DFT results

NbMoTe4 in Cm by r2SCAN+rVV10 => average DOS within approximately ±0.2 eV of the Fermi level 0.530 states/eV per atom
InGaNAs in P3m1, +1% uniaxial strain along [0001] by PBE => average DOS within approximately ±0.2 eV of the Fermi level 0.113 states/eV per atom